HSE06 predicts that a slab cut parallel to the (100) plane of intermetallic Ag4Zn5 (about 8 Å thick ({110} on the underlying cubic axes), with Cu for the outermost Ag) has a density of states N(E) averaged over approximately EF ± 0.2 eV of 0.257 states/eV per atom. HSE06 predicts that a Ba atom occupying a Rb lattice site (Ba_Rb) in cesium rubidium copper arsenide Cs3RbCu2As2 [Pm] (1 in 4) (remark: doubtful: it includes the strain energy of another functional's geometry) has a ΔE_sub of 0.3 eV. r2SCAN predicts that a neutral Zn monovacancy (V_Zn) (site 1 of 5) in intermetallic TiAg3Zn12 [P4/mmm] (32-atom cell, from the pure elements) has a formation enthalpy of 1.6 eV. HSE06 gives a neutral Ti-on-Al antisite (site 1 of 2) in Ti2TaRu6Al3 [P-3m1] (36-atom cell) a density of states N(E) averaged over approximately EF ± 0.4 eV of 0.447 states/eV per atom. r2SCAN gives a neutral In monovacancy (V_In) (10-fold site) in intermetallic Sr2In3 [Fdd2] (30-atom cell) a density of states N(E) averaged over approximately EF ± 0.4 eV of 0.513 states/eV per atom. HSEsol predicts that a Sb atom occupying an In lattice site (Sb_In) (site 3 of 3) in intermetallic Pt3In2 [P6_3/mmc] (1 in 16) has a density of states N(E) averaged over approximately EF ± 0.4 eV of 0.189 states/eV per atom. MS1 predicts that the (100) surface plane of intermetallic NbNiAl2 [I-4m2] (5.7 Å film) has a workfunction of 4.2 eV. HSE12 gives the (110) surface plane of intermetallic Pd4In3Al [P4/mmm] (4.4 Å film) (remark: doubtful: it includes the strain energy of another functional's geometry) a surface energy γ of 1.1 J/m^2. r2SCAN gives intermetallic NiAgAl3 [R3m] a cell parameter a of 2.830 Å, a lattice parameter c of 32.22 Å, a D_calc of 5.518 g/cm^3, a nearest-neighbor distance averaged over all atoms of 2.616 Å and a smallest interatomic separation of 2.394 Å. WC predicts that Pt2B [P63/mmc] has a density of states N(E) averaged over approximately EF ± 0.4 eV of 0.503 states/eV per atom. AM05 predicts that a neutral Al monovacancy (V_Al) in bismuth ruthenium aluminum oxide BiRu2AlO6 [R3] (40-atom cell) (remark: doubtful: the smearing may have much effect on the result) has a density of states N(E) averaged over approximately EF ± 0.4 eV of 0.672 states/eV per atom, a spin polarization near the Fermi level of -5.32 %, a net spin magnetization integrated over the cell of 1.372 μB and a largest on-site spin moment of 0.536 μB. PBEsol gives Ag2SiS3 [Cc] a cell parameter a of 6.552 Å, a lattice parameter b of 12.05 Å and a lattice parameter c of 6.446 Å. r2SCAN+rVV10 predicts that the (001) surface of Ni5GeAs2 [Immm] (11.2 Å film) has a density of states N(E) averaged over approximately EF ± 0.2 eV of 0.578 states/eV per atom. r2SCAN gives the (001) surface plane of IrSbAs [P2_1/c] (5.9 Å film) a nearest-neighbor distance averaged over all atoms of 2.444 Å, a z_max − z_min of the slab's atomic positions of 4.014 Å and a smallest interatomic separation of 2.349 Å. PET-MAD-S 1.6 (machine-learned potential) gives Pb4SSe3 [C2/m] a K0 of 50 GPa. HSE06 predicts that a 2D sheet of GeAs2Te4 [R-3m] (1 layer) has an ionization potential (IP) of 4.9 eV.